Simulation summary

InGaZnO4 (amorphous, quench rate = 3 K/ps), Ga atom (bonded to 5 O; 2.90 Å from the defect) at an O vacancy (charge 0; the missing O was bonded to 3 In; nearest metals In at 1.7 Å, In at 2.1 Å, In at 2.4 Å, Ga at 2.9 Å and Ga at 3.5 Å) / DFT (r2SCAN) (remark: not checked against measurements; a learned potential made the glass; with the core hole its sign may differ) / initial-state Ga 1s binding-energy shift (relative to its element's mean in the defect-free film): 0.19 eV / initial-state Ga 1s binding-energy shift (relative to the same atom without the defect): 0.31 eV